Compound  Symmetry  Case  Functional  Remark  Result
CaGeMg  F4̄3m  -  r2SCAN  -  average electron effective mass 0.36 m_e
GeSi6C  P3m1  -  LDA  -  volume per atom 17.2 A^3/atom
AlIn₃NP₃  Cm  under +3.6% shear between [100] and [010]  r2SCAN  without LO-TO splitting  highest phonon wavenumber at q = 0 (without LO–TO splitting) 661 cm-1
L21 Co₂MnSb  -  at a pressure of 1.5 GPa  LDA  -  lowest zone-centre optic mode frequency (negative when imaginary) 194.6 cm-1
I₄In₂KNa  P2/m  -  PBEsol  -  elastic Debye temperature θ_D 122.0 K
Pb4C3Ge  I-42m  -  PET-MAD-S 1.6 (machine-learned potential)  -  formation energy from the elements 1.22 eV atom⁻¹
AcCsSe₂  P6₃/mmc  under biaxial strain of -0.8% in the (112̄0) plane  r2SCAN  -  strain energy 0.898 meV per atom; mean in-plane stress σ_∥ (positive = tensile) -0.466 GPa
Cl₂LaSe₂  C2/m  -  rVV10  -  volume per atom 29.9 A^3/atom
NbAg2Cu  P4/mmm  on the lattice of NbRu2Cu  r2SCAN  -  magnetization M 0.65 μB per atom
theta-Al₂O₃  C2/m  under biaxial strain of +1% in the (001) plane  rigid-ion Morse (force field)  -  strain energy 1.933 meV per atom; mean in-plane stress σ_∥ (positive = tensile) 3.474 GPa
Ti2CN4  P-3m1  -  RPA@r2SCAN  -  formation energy from the elements -0.79 eV atom⁻¹
BrCl₂Ga  C2/m  -  HSE06+D3  -  volume per atom 33.0 A^3/atom